Calculated properties

We ran HSE06 hybrid DFT on a lutetium vacancy in Lu₂Ti₄O₁₁ in C2/c (remark: further charges may be stable) and found that its (3+/2+) triple donor level above the valence band is 0.11 eV, its (3+/2+) triple donor level below the conduction band is 4.70 eV, its (2+/+) double donor level above the valence band is 1.49 eV, its (2+/+) double donor level below the conduction band is 3.32 eV, its (+/3-) transition level above the valence band is 1.75 eV and its (+/3-) transition level below the conduction band is 3.05 eV.
We ran DD-RSH-CAM on an oxygen vacancy in zircon (ZrSiO₄) (remark: further charges may be stable) and found that its (2+/0) transition level above the valence band is 4.48 eV, its (2+/0) transition level below the conduction band is 3.54 eV, its (0/-) acceptor level above the valence band is 6.88 eV, its (0/-) acceptor level below the conduction band is 1.14 eV, its (-/2-) double acceptor level above the valence band is 7.14 eV and its (-/2-) double acceptor level below the conduction band is 0.88 eV.
When an aluminum vacancy in wurtzite aluminum antimonide is calculated with HSE06 hybrid DFT (remark: further charges may be stable), the (-/2-) double acceptor level above the valence band is 0.63 eV, the (-/2-) double acceptor level below the conduction band is 1.01 eV, the (2-/3-) triple acceptor level above the valence band is 1.02 eV and the (2-/3-) triple acceptor level below the conduction band is 0.62 eV.
When hydrogen in an interstitial position in Ba₂Bi₂O₇ in Imma is calculated with r2SCAN with HSE06 band edges, the (+/0) donor level above the valence band is 1.42 eV and the (+/0) donor level below the conduction band is 0.01 eV.
We ran DD-RSH-CAM on S vacancy in Rb2GeS3 in C2/m (site 4i at 0.39 0 0.59) (remark: further charges may be stable) and found that its (2+/+) double donor level above the valence band is 1.38 eV, its (2+/+) double donor level below the conduction band is 3.40 eV, its (+/0) donor level above the valence band is 1.91 eV and its (+/0) donor level below the conduction band is 2.87 eV.
When a fluorine-on-selenium substitution in InSe₃ in P1 (Wyckoff site 1a, x = 0.56, y = 0.9, z = 0.86) is calculated with r2SCAN+rVV10 with HSE06 band edges, the (+/-) transition level above the valence band is 0.58 eV and the (+/-) transition level below the conduction band is 0.82 eV.
We ran r2SCAN with HSE06 band edges on a carbon-on-oxygen substitution in vanadium(V) oxide in Cc (Wyckoff site 4a, x = 0.39, y = 0.24, z = 0.61) (remark: further charges may be stable) and found that its (4+/3+) transition level above the valence band is 2.19 eV and its (4+/3+) transition level below the conduction band is 0.78 eV.
When interstitial H in CaGe(BO3)2 in R-3 is calculated with r2SCAN with HSE06 band edges, the (+/-) transition level above the valence band is 4.29 eV and the (+/-) transition level below the conduction band is 2.41 eV.